Simulation summary

Compound; System; Theory; Remark; Height gained by the departing fragment at t = 236.04 fs [Å]; Height gained by the departing fragment at t = 281.03 fs [Å]
amorphous HfO2 with 6.7 OH per nm², then modified (OH replaced by Br: 6.7 per nm²); recoil ejection of HfBr3 from the surface, kick along the outward normal to the group HfBr3 as a whole with ligands that it shared with its neighbours, which has 2 Hf-O and 1 Br-Hf bonds to the surface and whose Hf lies 2.07 Å below the highest atom, 1.19 nm² cell at 0 K, one trajectory after a recoil of 10.58 eV, the departing fragment being the kicked atoms with any ligands that hung on them, less any that have broken away; r2SCAN molecular dynamics; a learned potential made the glass; 3.53; 4.01